Within r²SCAN+rVV10, Ba<sub>2</sub>HfTaO<sub>6</sub> (#225) is found to have a net magnetization of 0.00 Bohr magnetons per atom.